Computed values

4H-SiC (No. 186), (O(i)–P(Si)) defect complex, 4H polytype, charge -1, on the Si site with 4 C at 1.88 to 1.89 Å, atom: P with 1 O at 1.77 Å and 4 C at 1.88 to 1.92 Å, part of the defect
functional: r2SCAN ΔSCF
remark: such values missed their lab check, which had only other elements
core-level P 2p binding-energy shift (relative to P on Si's site at charge +1): -0.94 eV
initial-state part of the P 2p shift (relative to P on Si's site at charge +1): -0.84 eV
final-state (screening) part of the P 2p shift (relative to P on Si's site at charge +1): -0.10 eV

β-Si3N4 (P63/m), P on Si's site next to interstitial H, charge -2, atom: P with 2 N at 1.79 to 1.81 Å and 1 Si at 2.23 Å, part of the defect
functional: HSE06 ΔSCF on r2SCAN geometries
remark: such values missed their lab check, which had only other elements
core-level P 2p binding-energy shift (relative to P on Si's site at charge +1): -6.55 eV

cubic InP (No. 216), (H(i)–V(In)) defect complex, charge -2, atom: P with 3 In at 2.52 to 2.53 Å, 2.2 Å from the defect
functional: HSE06 ΔSCF on r2SCAN geometries
remark: such values missed their lab check, which had only other elements; one k-point can split like atoms by about 0.3 eV
core-level P 2p binding-energy shift (relative to the perfect crystal): -1.05 eV